When Th3N4 (trithorium tetranitride) [#166] is calculated with Boltzmann equation in r2SCAN, the share of the lattice thermal conductivity that is tunnelling between modes at 300 K by the Boltzmann equation in r2SCAN is 5.90 %, the ratio of the best direction's lattice thermal conductivity to the worst's at 300 K by the Boltzmann equation in r2SCAN is 1.30, the lattice thermal conductivity in its worst direction at 300 K by the Boltzmann equation in r2SCAN is 4.55 W/(m K), the mean width of the phonons, as a share of their frequency, at 300 K by the Boltzmann equation in r2SCAN is 3.28 % and the mean lattice thermal conductivity in r2SCAN at 300 K is 5.47 W/(m K).

When orthorhombic lanthanum scandium oxide is calculated with Boltzmann equation in r2SCAN, the share of the lattice thermal conductivity that is tunnelling between modes at 300 K by the Boltzmann equation in r2SCAN is 8.54 %, the ratio of the best direction's lattice thermal conductivity to the worst's at 300 K by the Boltzmann equation in r2SCAN is 1.17, the lattice thermal conductivity in r2SCAN at 300 K in the worst direction is 4.71 W/(m K), the mean width of the phonons, as a share of their frequency, at 300 K by the Boltzmann equation in r2SCAN is 2.64 % and the mean lattice thermal conductivity at 300 K by the Boltzmann equation in r2SCAN is 5.13 W/(m K).

We ran Boltzmann equation in r2SCAN on HgCd2O3 [R-3m] and found that its share of the lattice thermal conductivity that is tunnelling between modes at 300 K by the Boltzmann equation in r2SCAN is 4.96 %, its ratio of the best direction's lattice thermal conductivity to the worst's at 300 K by the Boltzmann equation in r2SCAN is 1.36, its lattice thermal conductivity in r2SCAN at 300 K in the worst direction is 5.12 W/(m K), its mean width of the phonons, as a share of their frequency, at 300 K by the Boltzmann equation in r2SCAN is 4.42 % and its mean lattice thermal conductivity at 300 K by the Boltzmann equation in r2SCAN is 5.73 W/(m K).

When ordered Mg0.2Cd0.8Se [#82] is calculated with Boltzmann equation in r2SCAN+rVV10, the share of the lattice thermal conductivity that is tunnelling between modes at 300 K by the Boltzmann equation in r2SCAN is 2.55 %, the ratio of the best direction's lattice thermal conductivity to the worst's at 300 K by the Boltzmann equation in r2SCAN is 1.19, the lattice thermal conductivity in its worst direction at 300 K by the Boltzmann equation in r2SCAN is 3.78 W/(m K), the mean width of the phonons, as a share of their frequency, at 300 K by the Boltzmann equation in r2SCAN is 2.10 % and the mean lattice thermal conductivity in r2SCAN with dispersion forces at 300 K is 4.3 W/(m K).

When CdAlON [#26] is calculated with Boltzmann equation in r2SCAN, the share of the lattice thermal conductivity that is tunnelling between modes at 300 K by the Boltzmann equation in r2SCAN is 0.59 % and the mean width of the phonons, as a share of their frequency, at 300 K by the Boltzmann equation in r2SCAN is 1.01 %.

We ran Boltzmann equation in r2SCAN on Y6RuO12 [#148] and found that its share of the lattice thermal conductivity that is tunnelling between modes at 300 K by the Boltzmann equation in r2SCAN is 15.00 % and its mean width of the phonons, as a share of their frequency, in r2SCAN at 300 K is 2.9 %.

When GaAl3P4 [P-43m] is calculated with Boltzmann equation in r2SCAN, the share of the lattice thermal conductivity that is tunnelling between modes at 300 K by the Boltzmann equation in r2SCAN is 1.00 %, the ratio of the best direction's lattice thermal conductivity to the worst's at 300 K by the Boltzmann equation in r2SCAN is 1.00, the lattice thermal conductivity in its worst direction at 300 K by the Boltzmann equation in r2SCAN is 48.99 W/(m K), the mean width of the phonons, as a share of their frequency, at 300 K by the Boltzmann equation in r2SCAN is 0.40 % and the mean lattice thermal conductivity in r2SCAN at 300 K is 48.99 W/(m K).

We ran Boltzmann equation in r2SCAN+rVV10 on NaZn2InTe4 [#121] and found that its share of the lattice thermal conductivity that is tunnelling between modes at 300 K by the Boltzmann equation in r2SCAN is 4.70 %, its ratio of the best direction's lattice thermal conductivity to the worst's at 300 K by the Boltzmann equation in r2SCAN is 1.26, its lattice thermal conductivity in its worst direction at 300 K by the Boltzmann equation in r2SCAN is 1.45 W/(m K), its mean width of the phonons, as a share of their frequency, at 300 K by the Boltzmann equation in r2SCAN is 2.10 % and its mean lattice thermal conductivity at 300 K by the Boltzmann equation in r2SCAN is 1.70 W/(m K).

We ran Boltzmann equation in r2SCAN on LaBiO3 [#161] and found that its share of the lattice thermal conductivity that is tunnelling between modes at 300 K by the Boltzmann equation in r2SCAN is 14.65 %, its ratio of the best direction's lattice thermal conductivity to the worst's at 300 K by the Boltzmann equation in r2SCAN is 1.15, its lattice thermal conductivity in its worst direction at 300 K by the Boltzmann equation in r2SCAN is 2.36 W/(m K), its mean width of the phonons, as a share of their frequency, at 300 K by the Boltzmann equation in r2SCAN is 4.28 % and its mean lattice thermal conductivity in r2SCAN at 300 K is 2.59 W/(m K).

We ran Boltzmann equation in r2SCAN+rVV10 on Ca2AsI [#166] and found that its share of the lattice thermal conductivity that is tunnelling between modes at 300 K by the Boltzmann equation in r2SCAN is 2.92 %, its ratio of the best direction's lattice thermal conductivity to the worst's at 300 K by the Boltzmann equation in r2SCAN is 1.79, its lattice thermal conductivity in its worst direction at 300 K by the Boltzmann equation in r2SCAN is 1.61 W/(m K), its mean width of the phonons, as a share of their frequency, at 300 K by the Boltzmann equation in r2SCAN is 1.99 % and its mean lattice thermal conductivity in r2SCAN with dispersion forces at 300 K is 2.5 W/(m K).

We ran Boltzmann equation in r2SCAN on PbTa2O6 (lead metatantalate) [#15] and found that its share of the lattice thermal conductivity that is tunnelling between modes at 300 K by the Boltzmann equation in r2SCAN is 8.99 %, its ratio of the best direction's lattice thermal conductivity to the worst's at 300 K by the Boltzmann equation in r2SCAN is 1.86, its lattice thermal conductivity in its worst direction at 300 K by the Boltzmann equation in r2SCAN is 2.81 W/(m K), its mean width of the phonons, as a share of their frequency, at 300 K by the Boltzmann equation in r2SCAN is 2.11 % and its mean lattice thermal conductivity in r2SCAN at 300 K is 4.15 W/(m K).

When RbAgHfTe3 [#11] is calculated with Boltzmann equation in r2SCAN+rVV10, the share of the lattice thermal conductivity that is tunnelling between modes at 300 K by the Boltzmann equation in r2SCAN is 10.15 %, the ratio of the best direction's lattice thermal conductivity to the worst's at 300 K by the Boltzmann equation in r2SCAN is 3.40, the lattice thermal conductivity in its worst direction at 300 K by the Boltzmann equation in r2SCAN is 0.48 W/(m K), the mean width of the phonons, as a share of their frequency, at 300 K by the Boltzmann equation in r2SCAN is 3.78 % and the mean lattice thermal conductivity at 300 K by the Boltzmann equation in r2SCAN is 1.06 W/(m K).